First-principles data

| Crystal | Space group | Functional | Remark | Net magnetic moment [μB/atom] |
|---|---|---|---|---|
| fcc elemental tin | - | r2SCAN+rVV10 | - | 0.00 |
| SrTa2V2O11 | Cc | r2SCAN+U | - | 0.00 |
| Br6Ca3Cl2Na2 | R-3m | r2SCAN+rVV10 | - | 0.00 |
| AgAs2NaTh | P-3m1 | HSEsol | - | 0.00 |
| Ba2ErO6Ta | I4/m | r2SCAN+rVV10 | 4f moments left out | 0.00 |
| As2K3LuO8 | P-3m1 | r2SCAN+rVV10 | - | 0.00 |
| NaSbSe2 | R-3m | r2SCAN+rVV10 | - | 0.00 |
| O12Sc6W | R-3 | DFT-HSE06 | - | 0.00 |